Simulation summary

At the r2SCAN+rVV10 level, the reaction SiH3(NiPr2) → SiH3* + NiPr2* (dissociative adsorption) on clean wurtzite ZnO(10-10) surface (1.34 nm² cell) (remark: this method missed its lab check on barriers; a barrierless path may exist; a lower path may exist; other bonds change too; the path was followed in a higher electronic state) shows an activation barrier from an intermediate of 0.68 eV, a transition-state energy relative to the separated reactants of -0.82 eV, a reverse activation barrier with an intermediate as starting state of 0.58 eV and an overall barrier height, largest energy difference between any state and a later, higher one of 0.68 eV.
At the HSE06 ΔSCF on r2SCAN geometries level, Hf on Si's site next to interstitial Li in α-quartz SiO2 in P3221 (charge +1, atom: Li with 4 O at 1.98 to 1.99 Å and 1 Si at 2.59 Å, part of the defect) (remark: such values missed their lab check, which had only other elements) shows a Li 1s core-level binding energy shift relative to interstitial Li in charge state +1 of -0.19 eV.
According to rev-vdW-DF2 with spin-orbit coupling, a vertically stacked bilayer of PtSSe over PtSe2 (PtSSe ordered Se-Pt-S from below) in AbC BcA stacking (sites lettered from the bottom, anions in capitals, strained to a common lattice) (remark: not checked against measurements) has a VBM energy at 0.25 of the way from Γ to K, with the vacuum level above the slab set to zero of -6.114 eV, a VBM weight on layer 1 from the bottom of 64 %, a VBM weight on layer 2 from the bottom of 36 %, a CBM at 0.75 of Γ→K vs. vacuum (top surface) of -5.365 eV, a projected weight of the lowest-energy conduction band state on layer 1 from the bottom of 64 % and a projected weight of the lowest-energy conduction band state on layer 2 from the bottom of 36 %.
According to transition-state theory on RPBE//r2SCAN+rVV10, the ligand transfer F* + AlCl(CH3)2 → Cl* + AlF(CH3)2, which hands Cl to the added Al atom (originally bonded to 5 F) on α-AlF3(01-12) plus one AlF3 unit (1.92 nm² cell) (remark: r2SCAN+rVV10 missed its lab check on barriers; a higher saddle may lie on the way; a more strongly bound state lies off this path; the barrier may be largely the molecule's release from another site; the products lie above the transition state) has a log10 of the unimolecular rate constant in s⁻¹ at 150 °C, adsorbed state to transition state of 1.8, a log10 of the unimolecular rate constant in s⁻¹ at 250 °C, adsorbed state to transition state of 4.2 and a log10 of the unimolecular rate constant in s⁻¹ at 350 °C, adsorbed state to transition state of 5.8.
At the transition-state theory on ωB97M-V//r2SCAN+rVV10 level, the reaction N2H4(g) → NH2* + NH2* (dissociative adsorption; NH2 goes to the Ga atom and NH2 to the N atom) at two top atoms that face each other across a trough (bare Ga and bare N) on clean GaN (10-10) (1.32 nm² cell) (remark: r2SCAN+rVV10 missed its lab check on barriers) shows a log10 of the rate in s⁻¹ per unoccupied site for gas-phase reactant at 1 Torr crossing the barrier at 700 °C of -2.3, a log10 of the rate in s⁻¹ per unoccupied site for gas-phase reactant at 1 Torr crossing the barrier at 900 °C of -1.4, a log10 of the rate in s⁻¹ per unoccupied site for gas-phase reactant at 1 Torr crossing the barrier at 1100 °C of -0.7, a log10 of the rate coefficient in s⁻¹ for crossing the barrier out of the adsorbed state at 700 °C of -0.5, a log10 of the rate coefficient in s⁻¹ for crossing the barrier out of the adsorbed state at 900 °C of 2.1 and a log10 of the rate coefficient in s⁻¹ for crossing the barrier out of the adsorbed state at 1100 °C of 4.0.
At the r2SCAN meta-GGA level, an O atom (bonded to 1 In and 3 Zn; 3.34 Å from the defect) at an O vacancy holding two H (charge +2; as one H on metal and a hydroxyl; the missing O was bonded to 3 In and 1 Zn; nearest metals Zn at 1.9 Å, In at 2.1 Å, In at 2.2 Å, Ga at 3.7 Å and In at 3.8 Å) in amorphous multicomponent oxide with In, Ga and Zn cations in a mole ratio of 2:1:2 (remark: not checked against measurements; a learned potential made the glass; without the cell's charged background, about 0.2 eV higher per unit of positive charge; with the core hole its sign may differ) shows an initial-state chemical shift of the O 1s binding energy from its mean in the defect-free film of -0.18 eV and an initial-state O 1s core-level binding energy shift relative to the same atom in the defect-free structure of -0.03 eV.
According to r2SCAN meta-GGA, cleavage through a sheet of interstitial B in the (100) plane of TiN in Fm-3m (2.79 B per nm² or 1 per 4 primitive cells of the plane, neutral cell, cut between atomic planes 2.12 Å apart, with Ti and N outermost on both sides) has a traction at a rigid opening displacement of 0.25 Å of 26.3 GPa, a traction at a rigid opening displacement of 0.38 Å of 28.7 GPa, a traction at a rigid opening displacement of 0.45 Å of 28.4 GPa, a traction at a rigid opening displacement of 0.65 Å of 24.0 GPa, a traction at a rigid opening displacement of 0.9 Å of 15.4 GPa and a traction at a rigid opening displacement of 1.4 Å of 4.51 GPa.
According to r2SCAN+rVV10, Y/Cl co-substituted polar orthorhombic ZrO2, Y at 6.25% of the cation sublattice and Cl at 3.12% of the anion sublattice (stress-free, one quasi-random Zr30Y2O62Cl2 cell, uniform polarization reversal with the polar and spacer layers swapping roles) (remark: the band's highest image may be no saddle; another path to the same state is lower) has a V/N_cation at the transition state of 37.43 Å^3 and a theoretical energy band gap (at the transition state) of 4.7 eV.
According to r2SCAN ΔSCF on r2SCAN+rVV10 geometries, a Co atom (bonded to 7 C, and to Ge of the surface) of intact adsorbed CoCp(CO)2 on bare Ge(100), with buckled dimers (p(2×2)) (coverage 0.78 per nm²) (remark: its lab check passed, but had no case like this; its calibration, in a metal, may not carry over; less sure, as electrons probably drifted into a level that the hole pulls down; less sure for a transition metal in a compound) has a binding energy Eb of the cobalt 2p3/2 level with respect to the vacuum level of the surface without adsorbates (calibrated to one measured line) of 786.08 eV.
At the rev-vdW-DF2 level, Ti(N(CH3)2)4 adsorbed on Si-terminated C54-TiSi2(111) precovered with 3.9 N(CH3)2 per nm² (1.82 nm² cell) (remark: the search may have missed a lower arrangement of the layer) shows a q_Bader(ads) of 0.00 e, a Δφ on adsorption of -0.01 eV and a highest harmonic wavenumber of the adsorbate of 3013 cm^-1.
At the ωB97M-V/SMD//B3LYP-D4 level, the fourth first-order saddle point for hydrolytic rupture of the Si-O bond of the Si(OSiH3)2(OH)-OH cluster (a model of SiO2) in aqueous solution (3 further explicit waters, in pure water, associative path; at this point: Si-O breaks) shows a WBI of the Si–O bond to the leaving group of 0.22, an IAO-derived charge of the silicon center of 1.90 e and an intrinsic atomic orbital (IAO) charge of the departing oxygen of -0.75 e.
According to PBEsol ΔSCF on HSE06 geometries, an added S atom (bonded to 1 Al at 2.24 Å and 2 Ga at 2.26 Å; 0.6 Å into the Al0.25Ga0.75N from the interface at the N face (000-1) of Al0.25Ga0.75N) at an N dangling bond (backed by two Ga and one Al) with S in place of the N (charge 0; 0.6 Å into the Al0.25Ga0.75N from the interface at the N face (000-1) of Al0.25Ga0.75N) in a stack of Al2O3 on Al0.25Ga0.75N(0001) (remark: atoms' shifts narrowly missed their lab check; one small model of the interface; the glass has partly ordered) has a S 2p3/2 line position on the binding-energy scale (Al0.25Ga0.75N VBM at zero, calibrated to one measured line) of 160.77 eV.
According to HSE06 ΔSCF on r2SCAN+rVV10 geometries, a C atom (bonded to 2 H, C and Al; C-C 1.54 Å, C-Al 1.97 Å; one of 2 alike) of intact adsorbed AlEt3 on Si3N4(0001) (β phase, OH: 6.0 nm⁻², NH: 6.0 nm⁻²) (coverage 0.67 per nm²) (remark: not checked against measurements; the surface is metastable, as it has a lower form) has a C 1s binding energy minus that of C with bonds to 2 H, C and Al in triethylaluminium vapour of -1.19 eV.
According to DD-r2SCAN, V_C–Be_C in cubic diamond (C) (net spin 1 μB at charge +1 and 0 μB at charge 0) (remark: such values missed their lab check) has an E_rel (q = +1, from the q = 0 geometry) of 0.16 eV, a HR factor, q = +1, starting at the q = 0 geometry of 2.5, an effective phonon energy ħΩ in charge state +1, along the +1/0 configuration coordinate of 65 meV, an E_rel (q = 0, from the q = +1 geometry) of 0.18 eV, a HR factor, q = 0, starting at the q = +1 geometry of 2.6 and an effective phonon energy ħΩ in charge state 0, along the +1/0 configuration coordinate of 69 meV.
At the r2SCAN+rVV10 level, a 4-atom Zn cluster on 4H-SiC(0001), with one H on each top Si atom (unreacted with the surface) (remark: this method missed its lab check; a larger cell may hold a lower, longer shape) shows a total energy difference, heaped or upright configuration minus flat-lying configuration of -0.47 eV.
According to r2SCAN+rVV10, layered hexagonal phase of AlN containing beryllium at 25% and germanium at 25% of the cation sites, constrained to stay flat (stress-free, one quasi-random Al24Be12Ge12N48 cell) has an effective coordination number of N of 3.7 and a mean bond length around N of 1.858 Å.